Co₃Ni₄ [I4/mmm, #139] (double counting: fixed, bands: r2scan, kelvin: 600) was studied in r²SCAN+DMFT at 600 K with a fixed double counting, paramagnetic, where its paramagnet's gap by DMFT equals 0.0 eV, its paramagnet's largest lasting local moment along one axis by DMFT equals 0.86 μB and its largest instantaneous local moment along one axis by DMFT equals 1.60 μB.
CrHfTe4 [P2/m] was studied in r²SCAN+DMFT at 600 K with a fixed double counting, paramagnetic, where its paramagnet's gap by DMFT equals 0.0 eV, its largest instantaneous local moment along one axis by DMFT equals 3.42 μB and its paramagnet's largest lasting local moment along one axis by DMFT equals 3.17 μB.
Zr₂Mn₃Au [P6₃/mmc, #194] (double counting: fixed, bands: r2scan, kelvin: 600) was studied in r²SCAN+DMFT at 600 K with a fixed double counting, paramagnetic, where its paramagnet's gap by DMFT equals 0.0 eV, its lasting local moment by DMFT equals 2.19 μB and its instantaneous local moment by DMFT equals 2.89 μB.
Lu₂FeCoC₂ [P4₂/mcm, #132] (double counting: fixed, bands: r2scan, kelvin: 600) was studied in r²SCAN+DMFT at 600 K with a fixed double counting, paramagnetic, where its paramagnet's gap by DMFT equals 0.0 eV.
Mn3FeSi6 [Pcc2] (j: 0.5, double counting: fixed, bands: pbesol, kelvin: 600) was studied in PBEsol+DMFT at 600 K with J = 0.5 eV and a fixed double counting, paramagnetic, where its paramagnet's gap by DMFT equals 0.0 eV, its mass enhancement by DMFT equals 1.90, its electronic heat capacity coefficient γ by DMFT, per formula unit equals 57.2 mJ/(mol K²), its paramagnet's largest lasting local moment along one axis by DMFT equals 1.17 μB and its largest instantaneous local moment along one axis by DMFT equals 2.03 μB.
Within r²SCAN+DMFT at 600 K with a fixed double counting, paramagnetic, V₄MnNi₁₀ [Immm, #71] (double counting: fixed, bands: r2scan, kelvin: 600) is found to have a paramagnet's gap by DMFT of 0.0 eV, a lasting local moment by DMFT of 1.74 μB and an instantaneous local moment by DMFT of 2.61 μB.
BaLaTiNbO₆ [Fdd2, #43] (double counting: following, bands: pbesol, kelvin: 600) was studied in PBEsol+DMFT at 600 K, paramagnetic, where its paramagnet's gap by DMFT equals 0.0 eV, its mass enhancement by DMFT equals 1.34, its electronic heat capacity coefficient γ by DMFT, per formula unit equals 13.6 mJ/(mol K²), its paramagnet's largest lasting local moment along one axis by DMFT equals 0.32 μB and its largest instantaneous local moment along one axis by DMFT equals 1.55 μB.
Within r²SCAN+DMFT at 600 K with a fixed double counting, paramagnetic, ScFeGe [P-62m] (double counting: fixed, bands: r2scan, kelvin: 600) is found to have a paramagnet's gap by DMFT of 0.0 eV, a paramagnet's largest lasting local moment along one axis by DMFT of 1.27 μB and a largest instantaneous local moment along one axis by DMFT of 2.11 μB.
Within r²SCAN+DMFT at 600 K with a fixed double counting, paramagnetic, Y2Re3Mn3Al2B2 [Cm] (double counting: fixed, kelvin: 600) is found to have a paramagnet's gap by DMFT of 0.0 eV, a paramagnet's largest lasting local moment along one axis by DMFT of 2.30 μB and a largest instantaneous local moment along one axis by DMFT of 2.84 μB.
Within r²SCAN+DMFT at 600 K with a fixed double counting, paramagnetic, VCrCo₂Si₂ [Pmc2₁, #26] is found to have a paramagnet's gap by DMFT of 0.0 eV and a lasting local moment by DMFT of 1.34 μB.
Within r²SCAN+DMFT at 600 K with a fixed double counting, paramagnetic, FeRhAl2 [P4/nmm] is found to have a paramagnet's gap by DMFT of 0.0 eV.
Within r²SCAN+DMFT at 600 K, paramagnetic, CrTiN [P4/nmm, #129] (double counting: following, bands: r2scan, kelvin: 600) is found to have a paramagnet's gap by DMFT of 0.0 eV, a mass enhancement by DMFT of 1.30, an electronic heat capacity coefficient γ by DMFT, per formula unit of 5.0 mJ/(mol K²), a paramagnet's largest lasting local moment along one axis by DMFT of 0.30 μB and a largest instantaneous local moment along one axis by DMFT of 1.93 μB.